DFT results

At the PBEsol on r²SCAN+rVV10 geometries level, the 6-cation-layer free-standing (100) slab of α-PbO2-structured TiO2 (Pbcn) (top and bottom surfaces each with 1 HF added per 27 Å², Miller indices of the 4.5 × 5.5 × 4.9 Å cell) (remark: not checked against measurements; these methods wrongly put other TiO2 phases below rutile) shows an energy relative to the bulk rutile (P42/mnm) phase and free HF at 0 K of 40.8 meV per cation and an energy of the crystal that it was cut from relative to the bulk rutile (P42/mnm) phase of -23.0 meV per cation.